First-principles data

According to DFT (LDA), a substitutional K impurity at the Ti site in C15 Co<sub>2</sub>Ti (1 in every 8 substituted) has a density of states within about 0.4 eV of the Fermi energy of 1.347 states/eV per atom.

At the vdW-DF2 level, a substitutional Rh impurity at the Ir site in IrYAsO (P4/nmm) (1 in every 8 substituted) shows a density of states within about 0.4 eV of the Fermi energy of 0.410 states/eV per atom.

According to hybrid DFT (HSE06), a substitutional Br impurity at the Te site in Zr<sub>2</sub>BTe (P6<sub>3</sub>/mmc) (Br doping level: 25%) has a density of states within about 0.4 eV of the Fermi energy of 0.328 states/eV per atom.

At the hybrid DFT (HSE06) level, a neutral Hf vacancy in NiHf<sub>4</sub>Si (I422) (24-atom supercell) shows a density of states within about 0.4 eV of the Fermi energy of 0.717 states/eV per atom.

According to DFT (r2SCAN), a substitutional Y impurity at the Ba site in CuBa<sub>2</sub>O<sub>3</sub> (Immm) (1 in every 10 substituted) (remark: doubtful: the average over energy may be far from the value at the Fermi level itself, and can even change the other way) has a density of states within about 0.4 eV of the Fermi energy of 0.173 states/eV per atom.

According to r²SCAN+rVV10+SOC, Ta substituting for Zr (site 2 of 2) in ScHfZr2 (Pnma) (1 in 16) has a density of states within about 0.4 eV of the Fermi energy of 0.913 states/eV per atom.

According to hybrid DFT (HSE06), neutral Al on the Sn site (4-fold site) in Sn<sub>3</sub>AlIr<sub>4</sub>La<sub>2</sub> (P-4m2) (30-atom supercell) has a density of states within about 0.4 eV of the Fermi energy of 0.453 states/eV per atom.

At the TPSS level, a substitutional Ta impurity at the Nb site (next to 6 C) in W<sub>4</sub>Nb<sub>2</sub>C<sub>3</sub>N<sub>3</sub> (P3m1) (Ta doping level: 16.7%) shows a density of states within about 0.4 eV of the Fermi energy of 0.267 states/eV per atom.